First-principles data

According to r2SCAN with HSE06's shift, amorphous GeTeSe (atomic ratio Ge:Te:Se = 5:52:43) (remark: a learned potential made the glass) has a refractive index at 1550 nm of 4.059.
At the r2SCAN with HSE06's shift level, amorphous SnGeTeSe (atomic ratio Sn:Ge:Te:Se = 13:37:29:21) (remark: a learned potential made the glass) shows a refractive index at 1550 nm of 4.448.
At the r2SCAN with HSE06's shift level, amorphous GeSbSe (atomic ratio Ge:Sb:Se = 5:48:47) (remark: a learned potential made the glass) shows a refractive index at 1550 nm of 3.795.
At the r2SCAN with HSE06's shift level, amorphous GeAsSe (atomic ratio Ge:As:Se = 17:22:61) (remark: a learned potential made the glass) shows a refractive index at 1550 nm of 2.673.
At the r2SCAN with HSE06's shift level, amorphous GeSiTeSe (atomic ratio Ge:Si:Te:Se = 21:21:27:31) (remark: a learned potential made the glass) shows a refractive index at 1550 nm of 2.926.
According to r2SCAN with HSE06's shift, amorphous GeAsTeSe (atomic ratio Ge:As:Te:Se = 5:13:56:26) (remark: a learned potential made the glass) has a refractive index at 1550 nm of 4.245.
According to r2SCAN with HSE06's shift, amorphous GeTeS (atomic ratio Ge:Te:S = 20:52:28) (remark: a learned potential made the glass) has a refractive index at 1550 nm of 3.545.
At the r2SCAN with HSE06's shift level, amorphous Ge3Sb2Te5 (remark: a learned potential made the glass) shows a refractive index at 1550 nm of 5.083.
At the r2SCAN with HSE06's shift level, amorphous Sb20Te43Se37 (remark: a learned potential made the glass) shows a refractive index at 1550 nm of 4.437.
At the r2SCAN with HSE06's shift level, amorphous GeAsTe (atomic ratio Ge:As:Te = 5:13:82) (remark: a learned potential made the glass) shows a refractive index at 1550 nm of 4.956.
According to r2SCAN with HSE06's shift, amorphous GeTeSeS (atomic ratio Ge:Te:Se:S = 37:29:28:6) (remark: a learned potential made the glass) has a refractive index at 1550 nm of 3.270.
According to r2SCAN with HSE06's shift, amorphous GePSe (atomic ratio Ge:P:Se = 15:12:73) (remark: a learned potential made the glass) has a refractive index at 1550 nm of 2.592.